Calculated properties

With DFT (r2SCAN), we obtain for monoclinic Au2Y6Se3S (space group No. 12) a formation enthalpy of -1.69 eV atom⁻¹.